DFT results

clean copper (111) surface, reaction Ru(EtCp)2 → C14H17Ru* + H* (by C-H scission; Ru(EtCp)2 = bis(ethylcyclopentadienyl)ruthenium) at a full inhibitor layer of acetic acid (bound by AcOH → C2H3O2* + ½ H2; 6.7 per nm²), less one molecule per cell,, 1.48 nm² of surface per supercell by r2SCAN+rVV10 (remark: an unconfirmed saddle; the inhibitors move aside, over an unknown barrier) → d(C–H) of the reacting pair at the TS 1.92 angstrom, d(H–Cu) of the reacting pair at the TS 1.61 angstrom, d(C–Cu) of the reacting pair at the TS 2.12 angstrom
clean ruthenium (0001) surface, reaction Ru(chd)(CO)3 → C9H7O3Ru* + H* (by C-H scission; Ru(chd)(CO)3 = tricarbonyl(1,3-cyclohexadiene)ruthenium) at a full inhibitor layer of butanal (bound by butanal → C4H7O* + ½ H2; 3.8 per nm²), less one molecule per cell,, 1.57 nm² of surface per supercell by r2SCAN+rVV10 (remark: an unconfirmed saddle; the inhibitors move aside, over an unknown barrier) → d(C–H) of the reacting pair at the TS 1.37 angstrom, d(H–Ru) of the reacting pair at the TS 1.77 angstrom, d(C–Ru) of the reacting pair at the TS 2.22 angstrom
clean tungsten (110) surface, reaction Ru(EtCp)2 → C14H17Ru* + H* (by C-H scission; Ru(EtCp)2 = bis(ethylcyclopentadienyl)ruthenium) at a full inhibitor layer of aniline (bound by aniline → C6H6N* + ½ H2; 2.0 per nm²), less one molecule per cell,, 1.48 nm² of surface per supercell by r2SCAN+rVV10 → d(C–H) of the reacting pair at the TS 1.60 angstrom, d(H–W) of the reacting pair at the TS 1.82 angstrom, d(C–W) of the reacting pair at the TS 2.18 angstrom
clean C54-TiSi<sub>2</sub>(001) surface, reaction Hf(NMe2)4 → C8H23HfN4* + H* (by C-H scission; Hf(NMe2)4 = tetrakis(dimethylamido)hafnium) at a full inhibitor layer of pyridine (bound by pyridine → C5H4N* + H*; 3.8 per nm²), 1.57 nm² of surface per supercell by r2SCAN+rVV10 (remark: the slab has a lower form) → d(C–H) of the reacting pair at the TS 2.14 angstrom, d(H–Ti) of the reacting pair at the TS 1.84 angstrom, d(C–Si) of the reacting pair at the TS 5.65 angstrom
bare (100) face of TiN, reaction Ru(EtCp)2 → C14H17Ru* + H* (by C-H scission, on the surface's metal atoms; Ru(EtCp)2 = bis(ethylcyclopentadienyl)ruthenium) at a full inhibitor layer of 3-hexyne (bound by hexyne → C6H9* + ½ H2; 2.8 per nm²), less one molecule per cell,, 1.78 nm² of surface per supercell by r2SCAN+rVV10 (remark: its electronic state is in doubt) → d(C–H) of the reacting pair at the TS 1.68 angstrom, d(H–Ti) of the reacting pair at the TS 1.75 angstrom, d(C–Ti) of the reacting pair at the TS 2.20 angstrom
clean molybdenum (110) surface, reaction Ru(EtCp)2 → C14H17Ru* + H* (by C-H scission; Ru(EtCp)2 = bis(ethylcyclopentadienyl)ruthenium) at a full inhibitor layer of pyridine (bound by pyridine → C5H4N* + ½ H2; 4.6 per nm²), 1.54 nm² of surface per supercell by r2SCAN+rVV10 (remark: the inhibitors move aside, over an unknown barrier) → d(C–H) of the reacting pair at the TS 1.61 angstrom, d(H–Mo) of the reacting pair at the TS 1.84 angstrom, d(C–Mo) of the reacting pair at the TS 2.36 angstrom